According to hybrid DFT (HSE06), a Ge vacancy near the interface of pseudomorphic Si0.75Ge0.25 on Si(001) (7.6 Å into the Si0.75Ge0.25 from interface 1, at a site bonded to 2 Ge + 2 Si) (remark: one site in one model; this method missed its lab check) has an E_t − E_v (0/-1), Si0.75Ge0.25 of 0.47 eV, a CTL (0/-1) depth below the Si0.75Ge0.25 CBM of 0.44 eV, an E(0/-1) − E_V, with E_V of Si of 0.73 eV and a trap depth below the Si conduction band, 0/-1 transition of 0.40 eV.